DFT results

Ti3Mo [Cmcm] | DFT-HSE06 | near-Fermi-level density of states (DOS, window half-width ≈ 0.2 eV): 0.740 states/eV per atom
Ni4Au [C2/m] | PBEsol+SOC | near-Fermi-level density of states (DOS, window half-width ≈ 0.2 eV): 1.609 states/eV per atom | largest local spin magnetic moment μ_spin: 0.661 μB | maximum on-site orbital magnetic moment (absolute value): 0.057 μB